First-principles data

Cu(dmap)2 adsorbed on Al/Cu-terminated η2-CuAl(001) (axes b < c < a), dmap: 1-dimethylamino-2-propoxide by RPBE//rev-vdW-DF2 (remark: the same calculation in rev-vdW-DF2 missed its lab check) => E_ads (negative if bound) -2.72 eV, E_f [Cu(s)/CH4(g)/H2O(g)/NH3(g)/H2(g) references] 10.37 eV
zinc-blende SiGe, silicon-site silver, an ordered alloy, charge 0, spin 1/2, about Cs symmetry, nucleus: Si with 4 Ge at 2.40 to 2.42 Å, 2.4 Å from the atom with the most spin, mean of 2 alike by hybrid DFT (HSE06) (remark: not the lowest state that a search found; not HSE06's ground state; may be spin-contaminated; sensitive to the k-mesh; rough, as it's sensitive to the k-mesh; the isotropic part lacks core polarization) => ²⁹Si principal hyperfine coupling constant (smallest in magnitude) 12.8 MHz, median-magnitude eigenvalue of A(²⁹Si) 13.5 MHz, silicon-29 hyperfine interaction along the principal axis of strongest coupling 20.2 MHz
gas-phase protolysis Si(CH3)4 + CH3C(O)OH → Si(CH3)3(OC(CH3)(O)) + CH4 by ωB97M-V//ωB97X-D3(BJ) => enthalpy of reaction at 298 K -108.8 kJ/mol, reaction Gibbs free energy (T = 100 °C, p = 1 bar) -103.7 kJ/mol, reaction Gibbs free energy (T = 200 °C, p = 1 bar) -101.7 kJ/mol, reaction Gibbs free energy (T = 300 °C, p = 1 bar) -99.5 kJ/mol, reaction Gibbs free energy (T = 400 °C, p = 1 bar) -97.2 kJ/mol
GaAlSb2 in No. 115, boron interstitial, an ordered alloy by hybrid DFT (HSE06) (remark: a lower state may be missing; a further charge may be stable; this method missed its lab check) => lowest stable charge state q -1 e
alpha-Al2O3, complex formed by aluminum-site silicon and oxygen-site carbon, charge 0, spin 1/2, about C1 symmetry, nucleus: Al with 5 O at 1.87 to 2.05 Å and 1 C at 2.04 Å, 2.04 Å from the atom with the most spin by PBEsol on HSE06 geometries (remark: the isotropic part lacks core polarization) => isotropic hyperfine parameter a for ²⁷Al 67.0 MHz, b(²⁷Al) = (A_∥ − A_iso)/2 6.92 MHz
HBr adsorbed on hydroxylated MgO(111), with 13.1 bridging OH per nm², coverage 1.09 per nm², reacted: split into Br (unbound) and H (on O), 1 Br-H bond opened by ωB97M-V//r2SCAN+rVV10 (remark: not checked against measurements; other products may be lower) => reactive adsorption energy E_ads vs. gas-phase adsorbate (more negative = stronger binding) -1.19 eV
RuTi in Pm-3m, Rh migration by the vacancy mechanism, on Ru's site, paired with a vacancy of Ru by optB86b-vdW on r2SCAN geometries (remark: the same calculation in r2SCAN missed its lab check; an upper bound) => extrinsic diffusion activation energy (fixed vacancy concentration) 3.98 eV
hydroxylated monoclinic ZrO2(-111), with 4.5 bridging OH per nm², surface O atom (bonded to Zr, and to Zr of the adsorbate; accepting an H bond from O; 0.4 Å above the adsorbate-free surface's top heavy atom) beside the adsorbed product of the step O-Zr(NMe2)3* → O-Zr(NMe2)(NMeCH2)* + HNMe2 (earlier: Zr(NMe2)4 binds at O-H and loses NMe2 as HNMe2), coverage 0.75 per nm² by PBEsol ΔSCF on r2SCAN+rVV10 geometries (remark: its lab check passed, but had no case like this; the product may have lower forms) => binding energy E_b of the oxygen 1s level with respect to the vacuum level of the surface without adsorbates (calibrated to one measured line) 534.54 eV, XPS chemical shift of O 1s from the substrate component -0.29 eV
single Ir_Si defect 4.6 Å beneath the Si-terminated NiSi2(111) surface by RPBE on rescaled rev-vdW-DF2 geometries (remark: the same calculation in rev-vdW-DF2 missed its lab check on pure metals) => Ir_Si defect formation energy with chemical potentials from solid Ir and solid Si -0.13 eV
the aqueous cleavage of the Si-Ge bond of SiHF2-GeH3 (a cluster model of SiGe) by F⁻, 3 further explicit waters, etchant at 1 mol/L, an alternative to the lowest path found, associative path by DLPNO-CCSD(T)/CBS//B3LYP-D4 plus ωB97M-V/SMD solvation (remark: this method missed its lab check; rough, as a constrained structure stands in for a saddle; ωB97M-V's barriers for Ge and SiGe are far above those from measured etch rates) => effective activation Gibbs energy at 25 °C (maximum rise above the lowest preceding minimum, reactants included) 41.1 kJ/mol
Pt2Al3 in P-3m1, free-standing 3.11 nm thick (0001) film, 30 atomic layers, both faces Al-terminated and cut 0.97 Å above the next Pt layer by DFT (r2SCAN) (remark: this method missed its lab check on elements' work functions) => WF 4.32 eV
InAl3P4 in No. 215, aluminum-site rhodium, an ordered alloy by r2SCAN with HSE06 band edges (remark: less sure for a partly filled d or f shell; the host's gap may be too narrow) => E(0/+) - E_VBM 0.82 eV, E_CBM - E(0/+) 1.59 eV, E(−/0) - E_VBM 1.60 eV, E_CBM - E(−/0) 0.81 eV, E(2−/−) - E_VBM 2.06 eV, E_CBM - E(2−/−) 0.34 eV
one argon atom introduced into the amorphous Ru50Ta50 structure, in one cell, at the highest saddle of the easiest endless path, with nearby atoms Ta 2.51, Ta 2.60, Ru 2.66, Ta 2.80, Ru 2.93, Ta 3.19 Å away, without zero-point energy by PBEsol on rescaled r2SCAN geometries (remark: not checked against measurements; a site's energy may be too low, if the glass itself settled; a most stable site has a host atom moved to another place, and a lower one may have been missed; for H in metallic glasses such barriers are mostly above the measured ones; a learned potential made the glass) => E_a,diff 2.72 eV
clean GaN(11-20), reaction Zn(C2H5)2(g) → ZnC2H5* + C2H5* (dissociative adsorption; ZnC2H5 goes to the N atom and C2H5 to the Ga atom) at two bonded surface atoms (bare Ga and bare N), 1.14 nm² cell by r2SCAN+rVV10 (remark: this method missed its lab check on barriers; no saddle was found; the barrier from the intact adsorbed state is unknown) => forward barrier relative to the initial state of the path 0.00 eV
reaction AlH3(N(CH3)3)* → AlH2(N(CH3)3)* + H* on Mo(110) precovered with 2.3 acac per nm², 1.75 nm² cell, acac: acetylacetonate by harmonic transition-state theory on optB88-vdW//rev-vdW-DF2 (remark: the same calculation in rev-vdW-DF2 missed its lab check on clean surfaces' barriers; it may split as it lands; the layer has a lower arrangement that the search missed; may be too fast, as any rise to the separated fragments isn't counted) => log10 of the forward rate constant in s⁻¹ at 200 °C 12.9, log10 of the forward rate constant in s⁻¹ at 300 °C 13.0, log10 of the forward rate constant in s⁻¹ at 400 °C 13.1
amorphous-phase Ga2O3, O atom (neighbours Ga at 1.82 Å (which has 4 O), Ga at 1.90 Å (6 O), Ga at 1.96 Å (6 O)), defect-free, quenched sample 8, 1 eV broadening, energy scale calibrated to ZnO's measured peak by r2SCAN with half a core hole (remark: not checked against measurements; a learned potential made the glass) => O K-edge absorption cross section at the 1st of 2 peaks 0.94 Mb, O K-edge XAS peak cross-section (peak 2 of 2) 1.14 Mb
hydroxylated α-cristobalite SiO2(101) (single silanols, 4.9 OH/nm²), reaction O-SiH2(NHtBu)* + N2O → O-SiH(NHtBu)(OH)* + N2 (oxidant's insertion; following O-H* + SiH2(NHtBu)2 → O-SiH2(NHtBu)* + tBuNH2; the grafted Si is bonded to one O of the surface), 1.63 nm² cell by r2SCAN+rVV10 (remark: not checked against measurements; a lower path may exist) => transition-state energy above the adsorbed reactants 2.09 eV, transition-state energy relative to the separated reactants 1.76 eV, transition-state energy relative to the adsorbed products 6.16 eV, overall E_a (max. rise from any state to a later state, incl. desorption) 2.09 eV
o-HfO2 in No. 29, complex formed by hafnium-site silicon and hafnium-site scandium, in its lowest form at each charge by DD-r2SCAN (remark: not checked against measurements) => E(2−/−) - E_VBM 5.47 eV, d(E_T − E_V)/dp, -1/-2 level 41 meV/GPa, pressure coefficient of the energy separation from the (-1/-2) level up to the CBM -30 meV/GPa
O vacancy near the interface of SiO2 deposited on the polar faces of GaN, 3.0 Å into the amorphous SiO2 from interface 1, the Ga face, (0001), of GaN against SiO2, total charge +1, reaction: Si-H-Si → Si-Si + H on a nearby anion by HISS (remark: one path at one site in one model; the products have a lower arrangement; not checked against measurements) => barrier height for the reverse reaction 1.84 eV, ΔE_rxn 0.68 eV
amorphous In-Zn-O with In:Zn = 2:1, O atom (neighbours Zn at 1.88 Å (which has 4 O), Zn at 2.01 Å (5 O), In at 2.12 Å (6 O); 2.95 Å from the defect) at an O vacancy (charge +2; the missing O was bonded to 2 In and 1 Zn; nearest metals In at 2.1 Å, Zn at 2.4 Å, In at 3.0 Å, Zn at 3.0 Å and In at 3.2 Å) by DFT (r2SCAN) (remark: not checked against measurements; a learned potential made the glass; includes a lasting rearrangement of the glass; without the cell's charged background, about 0.2 eV higher per unit of positive charge; with the core hole its sign may differ) => O 1s binding energy shift in the initial-state approximation, relative to the O mean in the pristine film -0.87 eV, initial-state O 1s core-level binding energy shift relative to the same atom in the defect-free structure -0.74 eV
MgCp2 adsorbed on bare In0.5Ga0.5As(110), coverage 0.69 per nm², intact by HSE06-D3//r2SCAN+rVV10 (remark: the same calculation in r2SCAN+rVV10 missed its lab check; partly dissociated, with a bond stretched by over 18%; the alloy is an ordered stand-in) => adsorption energy E_ads (negative = exothermic) -1.34 eV
bixbyite In2O3 in Ia-3, interstitial N, net spin 2 μB at charge +1 and 1 μB at charge 0 by r2SCAN + one-dimensional multiphonon theory with HSE06 coupling (remark: from an extrapolated curve; other routes probably dominate; such values missed their lab check badly, and real capture can be far faster) => direct multiphonon-emission cross section for conduction-band electron capture at room temperature, q = +1 5.1e-20 cm²
GaAl3P4 in No. 215, phosphorus-site tin, an ordered alloy by DFT (r2SCAN) (remark: the spin is unsure) => N_unpaired (q = +1) 2, N_unpaired (q = 0) 1, N_unpaired (q = -1) 0.0, local magnetic moment on the Sn atom in charge state +1, within its PAW sphere 0.48 μ_B
P on Cl's site in free-standing monolayer BiOCl by r2SCAN+rVV10 (remark: a shallow level, mostly set by the cell's size; depends on the cell's size; one charge is never the lowest in HSE06 (negative U); such values missed their lab check) => E(+/2+) - E_VBM 2.78 eV, E_CBM - E(+/2+) 0.42 eV, charge-state transition energy E(+2/+1) on the absolute vacuum scale -4.93 eV
F⁻-induced scission of the Si-Br bond of the halogen-etched Si model cluster Si(SiH3)3-Br in water, no further explicit waters, etchant at 1 mol/L, direct path with no adduct by ωB97M-V/SMD//B3LYP-D4 (remark: this method missed its lab check; with so few waters the separated reactants lie too high, so the etchant seems too reactive) => free energy of the pre-reaction complex with respect to the isolated reactants at 25 °C 16.4 kJ/mol, ΔG(separated reactants → product complex) at 25 °C -120.4 kJ/mol
NH2/H-terminated AlN(10-10) (one NH2 on each surface Al, one H on each surface N), band of the antisymmetric N-H stretch of hydrogen-bonded NH2 bonded to Al (one mode per cell) at the reacting site after the step N-H* + Hf(NMe2)4 → N-Hf(NMe2)3* + HNMe2, 0.9 nm² cell by r2SCAN+rVV10 (remark: the product may have lower forms) => H···C hydrogen-bond length 2.60 angstrom
Al7BN8 in No. 8, silver interstitial, an ordered alloy by hybrid DFT (HSE06) (remark: this charge state isn't settled) => d_NN(Ag–N) at q = +4 2.15 angstrom, d_NN(Ag–B) at q = +1 1.98 angstrom, d_NN(Ag–B) at q = 0 2.02 angstrom, d_NN(Ag–B) at q = -1 1.99 angstrom
HfZrO4 in Pc, W on Hf's site next to Y on Hf's site, polar orthorhombic phase, Hf and Zr in alternate (001) planes, charge -1, spin 1, about C1 symmetry, nucleus: O with 1 W at 2.04 Å, 1 Hf at 2.13 Å and 1 Zr at 2.15 Å, 2.04 Å from the atom with the most spin by hybrid DFT (HSE06) => net p-electron spin within the atom's projector augmented-wave sphere 0.019 electrons
a single Al adatom on bare RuAl(110), unreacted with the surface by DFT (PBEsol) (remark: the same calculation in r2SCAN+rVV10 missed its lab check) => single-atom adsorption strength relative to the gas-phase atom (higher = more strongly bound) 4.59 eV
isolated slab with 6 metal-atom layers built from bulk antipolar Pbca ZrO2 in the (001) orientation, indexed on a 10.1 × 5.3 × 5.1 Å cell, bare, doped with 1 Si for Zr per 53 Å² cell, dopants in the outermost cation layer by r2SCAN on r2SCAN+rVV10 geometries (remark: not checked against measurements) => ΔE_sol (reactant α-cristobalite, product m-ZrO2) -0.205 eV per Si, doping-induced change in the vacuum level difference (dopant-side surface minus opposite surface) 0.29 eV
amorphous Ga-Zn-O with Ga:Zn = 1:2, Ga atom (bonded to 4 O; 2.72 Å from the defect) at interstitial H (charge -1; as a hydroxyl; nearest metals Zn at 2.5 Å, Zn at 2.6 Å, Ga at 2.7 Å, Zn at 2.7 Å and Ga at 2.7 Å) by DFT (r2SCAN) (remark: not checked against measurements; a learned potential made the glass; metals trap two of the electrons, and in HSE06 such forms are almost never as stable as charge +1; includes a lasting rearrangement of the glass; without the cell's charged background, about 0.2 eV higher per unit of positive charge; with the core hole its sign may differ) => Ga 1s binding energy shift in the initial-state approximation, relative to the Ga mean in the pristine film 0.35 eV, initial-state Ga 1s core-level binding energy shift relative to the same atom in the defect-free structure -0.10 eV
rutile TiO2 in P42/mnm, Fe on Ti's site, charge -1, spin 5/2, about D2h symmetry, nucleus: Fe with 6 O at 2.00 to 2.02 Å, part of the defect and with the most spin by hybrid DFT (HSE06) => ∫(ρ↑ − ρ↓) dV over the atom's Voronoi cell 4.290 electrons, s-projected spin magnetization within the atom's PAW sphere 0.013 electrons, net p-electron spin within the atom's projector augmented-wave sphere 0.017 electrons, N_d↑ − N_d↓ in the atom's PAW sphere 4.226 electrons